Simulation summary

Q: What does HSE06 ΔSCF on r2SCAN+rVV10 geometries give for a surface O atom (bonded to Si, and to Mo of the adsorbate; 0.5 Å below the adsorbate-free surface's top heavy atom) beside the adsorbed product of the step O-Mo(NtBu)2(NMe2)* + H2O → O-Mo(NtBu)2(OH)* + HNMe2 (earlier: Mo(NtBu)2(NMe2)2 binds at O-H and loses NMe2 as HNMe2) on (101) surface of α-cristobalite SiO₂ with a single-silanol density of 4.9 nm⁻² (0.61 nm⁻² coverage) (remark: its lab check passed, but had no case like this; the product may have lower forms)?
A: The O 1s BE (vs. E_vac of the adsorbate-free surface, one-point calibration to experiment) is 536.86 eV and the O 1s CLS relative to the substrate component is -1.09 eV.

Q: What does r²SCAN give for the 12 O atoms (those within 4 Å of the defect) at interstitial H (charge -1; as H on metal; nearest metals Ga at 1.7 Å, Zn at 1.8 Å, Zn at 2.6 Å, In at 3.0 Å and Ga at 3.1 Å) in amorphous InGaZnO4 (cooled at 270 K/ps) (remark: not checked against measurements; a learned potential made the glass; usually not the lowest form at this charge; without the cell's charged background, about 0.2 eV higher per unit of positive charge)?
A: The mean initial-state ΔEB(O 1s) relative to the same atoms with no defect is -0.16 eV.